Calculated properties

Task: estimate the r2SCAN meta-GGA result for an ultrathin sheet of HfTiS$_2$Se$_2$ (-1.6% in-plane biaxial strain).
Answer: ionization energy 5.73 eV

Q: What does GGA-PBEsol give for a sheet of SnGeSSe (+1% biaxial strain in its plane) (remark: doubtful)?
A: The ionization energy is 4.86 eV.

Task: estimate the WC result for an ultrathin sheet of ordered Cd$_{0.25}$Mg$_{0.75}$O (remark: doubtful).
Answer: ionization energy 4.63 eV

Task: estimate the PW91 result for a sheet of MgZnPI (remark: doubtful).
Answer: ionization energy 3.18 eV